## CrPt12Sn3 [P4/mmm], on the lattice of CrNi12Sn3
PBEsol+DMFT results
max. long-lived d moment (PM state): 2.626 μ_B
largest unscreened (instantaneous) d-shell local moment: 3.060 μ_B

## Fe1 Pb4 [P4/mcc, no. 124], in the FeSn4 lattice
PBEsol+DMFT results
max. long-lived d moment (PM state): 0.650 μ_B
largest unscreened (instantaneous) d-shell local moment: 1.851 μ_B
quasiparticle mass enhancement: 1.513

## Ba1 Cu1 Ni1 O5 Y1 [P4mm, no. 99]
PBEsol+DMFT results
max. long-lived d moment (PM state): 1.027 μ_B
largest unscreened (instantaneous) d-shell local moment: 1.529 μ_B
quasiparticle mass enhancement: 3.362

## Y5Ti3N8 [R-3m], -1.6% uniaxial strain along [1-100]
PBEsol+DMFT results
max. long-lived d moment (PM state): 0.083 μ_B
largest unscreened (instantaneous) d-shell local moment: 1.362 μ_B
quasiparticle mass enhancement: 1.120

## IrCuN4 [Cmmm]
PBEsol+DMFT results
remark: doubtful: the run may have ended in a false, metastable or unconverged electronic or spin state
max. long-lived d moment (PM state): 0.014 μ_B
largest unscreened (instantaneous) d-shell local moment: 0.654 μ_B
quasiparticle mass enhancement: 1.005

## Mo1 O6 V2 [P-31m, no. 162], in the Nb2MoO6 lattice
PBEsol+DMFT results
max. long-lived d moment (PM state): 1.861 μ_B
largest unscreened (instantaneous) d-shell local moment: 2.152 μ_B

## TiWS2Se2 [P-3m1]
PBEsol+DMFT results
max. long-lived d moment (PM state): 0.081 μ_B
largest unscreened (instantaneous) d-shell local moment: 1.484 μ_B
quasiparticle mass enhancement: 1.087

## Mg1 Ru2 Ta1 [P4/mmm, no. 123]
PBEsol+DMFT results
max. long-lived d moment (PM state): 0.079 μ_B
largest unscreened (instantaneous) d-shell local moment: 1.418 μ_B
quasiparticle mass enhancement: 1.096

## VTe2 (vanadium ditelluride) [R3m, no. 160], P = 1.5 GPa
PBEsol+DMFT results
max. long-lived d moment (PM state): 0.734 μ_B
largest unscreened (instantaneous) d-shell local moment: 2.007 μ_B
quasiparticle mass enhancement: 1.722

## Mg2 O3 Pd1 [Immm, no. 71]
PBEsol+DMFT results
max. long-lived d moment (PM state): 1.621 μ_B
largest unscreened (instantaneous) d-shell local moment: 1.712 μ_B

## Ni5 P1 Tl1 [P4/mmm, no. 123]
PBEsol+DMFT results
max. long-lived d moment (PM state): 0.058 μ_B
largest unscreened (instantaneous) d-shell local moment: 0.986 μ_B
quasiparticle mass enhancement: 1.398

## pyrite-type manganese ditelluride [Pa-3, no. 205]
PBEsol+DMFT results
max. long-lived d moment (PM state): 4.217 μ_B
largest unscreened (instantaneous) d-shell local moment: 4.275 μ_B

## Co2 Fe2 Mn3 [Fmmm, no. 69], P = 6 GPa
PBEsol+DMFT results
remark: doubtful: the result may owe much to the strain of another method's geometry
max. long-lived d moment (PM state): 1.887 μ_B
largest unscreened (instantaneous) d-shell local moment: 2.668 μ_B

## Ag2 Al1 Cu1 Se4 [I-4, no. 82]
PBEsol+DMFT results
max. long-lived d moment (PM state): 0.024 μ_B
largest unscreened (instantaneous) d-shell local moment: 0.401 μ_B
quasiparticle mass enhancement: 1.004

## Ga2 Rh1 [P4/mmm, no. 123]
PBEsol+DMFT results
max. long-lived d moment (PM state): 0.056 μ_B
largest unscreened (instantaneous) d-shell local moment: 1.163 μ_B
quasiparticle mass enhancement: 1.047

## Cr1 Mn3 S6 [R-3, no. 148]
PBEsol+DMFT results
max. long-lived d moment (PM state): 2.612 μ_B
largest unscreened (instantaneous) d-shell local moment: 2.988 μ_B